DFT results

The (213) surface of Rh2TaIn (I4/mmm) was studied in r²SCAN, where its γ_surf equals 1.9 J m⁻².
the (10-10) NbNaTe2 surface (No. 194) was studied in r²SCAN, where its γ_surf equals 0.5 J m⁻².
the (001) Ta2CuS4 surface (No. 31) was studied in r²SCAN, where its γ_surf equals 0.6 J m⁻².
Within r²SCAN, the (103) Ga2CoSc3 surface (No. 123) is found to have a γ_surf of 1.5 J m⁻².
Within r²SCAN, the (11-20) PtNi3Mg2 surface (No. 166) is found to have a γ_surf of 1.8 J m⁻².
Within r²SCAN, the (2-1-11) V3SnPb3NaO12 surface (No. 147) is found to have a γ_surf of 0.4 J m⁻².
the (11-20) Mo5Zr7C12 surface (No. 189) was studied in r²SCAN, where its γ_surf equals 2.5 J m⁻².
Within r²SCAN, the (11-1) surface of YSc2Ge6SbTe12 (C2/m) is found to have a γ_surf of 0.3 J m⁻².
The (1-10) surface of SrCu15ZnGa8Al7Te32 (P1) was studied in r²SCAN, where its γ_surf equals 0.3 J m⁻².
the (001) NiLaN3 surface (No. 12) (no spin) was studied in r²SCAN, where its γ_surf equals 0.4 J m⁻².
Within r²SCAN, the (11-24) BeSrSi surface (No. 194) is found to have a γ_surf of 1.0 J m⁻².
Within r²SCAN, the (111) Re4Ta4C surface (No. 123) is found to have a γ_surf of 3.3 J m⁻².
Within r²SCAN, the (10-12) Ti3ZnN2 surface (No. 194) is found to have a γ_surf of 2.0 J m⁻².
Within r²SCAN, the (111) surface of EuB2O4 (P21/c) is found to have a γ_surf of 0.7 J m⁻².
the (310) RuMo3 surface (No. 223) was studied in r²SCAN, where its γ_surf equals 3.0 J m⁻².
The (103) surface of NdCo2Si2 (I4/mmm) (no spin) was studied in r²SCAN, where its γ_surf equals 1.7 J m⁻².